DFT results

[PET-OMat-S (machine-learned potential)] Au2Ga (Fm-3m) (remark: without LO-TO splitting): ω_max(Γ) = 158 1/cm
[SevenNet-l3i5 (machine-learned potential)] Sr2WTiO6 (C2/m) (remark: without LO-TO splitting): ω_max(Γ) = 695 1/cm
[r2SCAN] Cs2BaCd2Se4 (C2/m) (remark: without LO-TO splitting): ω_max(Γ) = 195 1/cm
[PET-MAD-S 1.6 (machine-learned potential)] Hf2Zr2N3 (R3m) (remark: without LO-TO splitting): ω_max(Γ) = 549 1/cm
[PBEsol] NbCo2Cu (I4/mmm) (remark: without LO-TO splitting): ω_max(Γ) = 242 1/cm
[PET-OMat-S (machine-learned potential)] Ta2TiVO8 (Cmmm) (remark: without LO-TO splitting): ω_max(Γ) = 776 1/cm
[PET-OMat-S (machine-learned potential)] CaTiIrAl (P4/nmm) (remark: without LO-TO splitting): ω_max(Γ) = 340 1/cm
[PET-MAD-S 1.6+D3(BJ) (machine-learned potential)] C52H46O4 (P-1), at 1 GPa (remark: without LO-TO splitting): ω_max(Γ) = 3344 1/cm
[PET-OMat-S (machine-learned potential)] Fe2CoPt3 (Cmmm) (remark: without LO-TO splitting): ω_max(Γ) = 249 1/cm
[MACE-MPA-0 (machine-learned potential)] Ta2CuCo3Ni2 (Cmmm) (remark: without LO-TO splitting): ω_max(Γ) = 269 1/cm
[PBEsol] Ni2CoAl4 (R-3m) (remark: without LO-TO splitting): ω_max(Γ) = 329 1/cm
[r2SCAN+D3(BJ)] C8H8Br4 (P21/c), at 0.5 GPa (remark: without LO-TO splitting): ω_max(Γ) = 3129 1/cm
[PET-OMat-S (machine-learned potential)] Zn4Pd2GaAl (P-6m2) (remark: without LO-TO splitting): ω_max(Γ) = 310 1/cm
[PBEsol] RbIF6 (R-3m) (remark: without LO-TO splitting): ω_max(Γ) = 561 1/cm
[PBEsol] Ti3Ag (Pm-3m) (remark: without LO-TO splitting): ω_max(Γ) = 253 1/cm
[MEAM (force field)] CoFe7 (Fm-3m) (remark: without LO-TO splitting): ω_max(Γ) = 266 1/cm